Calculated properties

1. Sb4TeS5 (space group Pmn21, no. 31), carriers: electrons: HSE06 without spin-orbit coupling, at 300 K density-of-states mass of the electrons in HSE06 without spin-orbit coupling 1.89 mₑ